{"compound": "monoclinic ScAl7N8", "space_group": "#8", "system": "Si_i defect, ordered alloy", "method": "DD-RSH-CAM", "remark": "a lower state may be missing; the guest may have taken a host atom's site; this method missed its lab check", "highest stable charge [e]": 4}
{"compound": "monoclinic BiSbTe3", "space_group": "#10", "system": "Mn_Bi defect, ordered alloy", "method": "HSE", "remark": "a further charge may be stable; this method missed its lab check", "highest stable charge [e]": 0.00, "lowest stable charge [e]": -1}